Simulation summary

PW91 predicts that GeSi2N4 (space group P2_1/m, #11) (remark: doubtful: it includes the strain energy of another functional's geometry) has an E_form of -0.69 eV atom⁻¹.
MACE-MPA-0 (machine-learned potential) gives AgInGe2O6 (space group R-3, #148) an E_form of -1.44 eV atom⁻¹.
r2SCAN+D4 predicts that a sheet of gamma-GaSe (space group R3m) (1 layer) (remark: doubtful: it includes the strain energy of another functional's geometry) has an E_form of -0.64 eV atom⁻¹.
SevenNet-0 (machine-learned potential) gives CuInSnO4 (space group Imma) an E_form of -1.21 eV atom⁻¹.
PBE+D3 predicts that LiBaB3S6 (space group Cc, #9) has an E_form of -1.03 eV atom⁻¹.
DFT (LDA) gives W2TiVS5Te3 (space group Cm) (remark: doubtful: it includes the strain energy of another functional's geometry) an E_form of -0.75 eV atom⁻¹.
PET-OMat-S (machine-learned potential) gives TaAg4W3 (space group Im-3m, #229) an E_form of 1.03 eV atom⁻¹.
PBE+D3(BJ) gives CrI2 (space group Cmc2_1, #36) an E_form of -0.61 eV atom⁻¹. Experiment gives it a formation enthalpy of -159 kJ/mol (orthorhombic).
r2SCAN+D3(BJ) predicts that ordered In0.2Ga0.6Al0.2P0.4As0.6 (space group Cm, #8) (remark: doubtful: it includes the strain energy of another functional's geometry) has an E_form of -0.47 eV atom⁻¹.
PBEsol+D3 predicts that Bi5SbSe4Te5 (space group P3m1, #156) (remark: doubtful: it includes the strain energy of another functional's geometry) has an E_form of -0.24 eV atom⁻¹.
DFT-r2SCAN predicts that Ta5NbC2N (space group P1, #1) has an E_form of -0.80 eV atom⁻¹.
DFT-r2SCAN gives CaHfS3 (space group R32, #155) (remark: doubtful: it includes the strain energy of another functional's geometry) an E_form of -2.01 eV atom⁻¹.
DFT-PBEsol gives LiMgN (space group P4_2/mmc, #131) an E_form of -0.66 eV atom⁻¹.
DFT-PBEsol gives ordered TaAs0.5P0.5 (space group Imm2, #44) an E_form of -0.81 eV atom⁻¹.
DFT-PBEsol predicts that VWO5 (space group Pmma, #51) (remark: doubtful: it includes the strain energy of another functional's geometry) has an E_form of -2.15 eV atom⁻¹.
MACE-MPA-0+D3(BJ) (machine-learned potential) predicts that AlInGa4Sb6 (space group Cm, #8) has an E_form of -0.09 eV atom⁻¹.
DFT (LDA) gives a 2D form of BiSbTe3 (space group R3m, #160) (number of layers: 1) an E_form of -0.10 eV atom⁻¹.
DFT-PBE gives ordered LaPt2Ga1.5Al1.5 (space group P6/mmm, #191) (remark: doubtful: it includes the strain energy of another functional's geometry) an E_form of -0.88 eV atom⁻¹.
DFT-PBEsol gives MgGeO3 (space group C2/m) an E_form of -2.18 eV atom⁻¹. Experimentally, MgGeO3 (phase not stated) has a formation enthalpy of -1208.3 kJ/mol, or -2.5046 eV/atom (298 K).
DFT-PBEsol gives ordered Ta0.5Nb0.5N (space group P-6m2, #187) an E_form of -1.32 eV atom⁻¹.
DFT (LDA) gives Li3Sb (space group Pm-3m, #221) an E_form of -0.49 eV atom⁻¹.
MACE-MPA-0 (machine-learned potential) gives NaLaTi2O6 (space group Cmmm, #65) an E_form of -3.18 eV atom⁻¹.
DFT (LDA) predicts that ordered SnS1.4Se0.6 (space group P3m1, #156) (remark: doubtful: it includes the strain energy of another functional's geometry) has an E_form of -0.44 eV atom⁻¹.
vdW-DF-cx gives CrMoCN (space group P3m1, #156) (remark: doubtful: it includes the strain energy of another functional's geometry) an E_form of -0.50 eV atom⁻¹.